DFT-PBEsol predicts that Ca2MgZnN (P4/mmm) has a D(E) averaged from about 0.4 eV below to about 0.4 eV above E_F of 0.581 states/eV per atom, a Voigt–Reuss–Hill shear modulus of 38.22 GPa, an isotropic Young's modulus in the Voigt–Reuss–Hill (VRH) scheme of 93.64 GPa, a highest Gamma-point phonon wavenumber of the calculated cell of 527.9 cm-1, a Voigt-Reuss-Hill Poisson ratio ν_VRH of 0.225 and a longitudinal wave speed c_L in a polycrystal of 5.936 km/s.